CoPd (Cmcm), dilute-limit Ca incorporation by r2SCAN (remark: it replaces Co) => heat of solution at saturation 2.18 eV, change of volume 13.1 Å³ per solute atom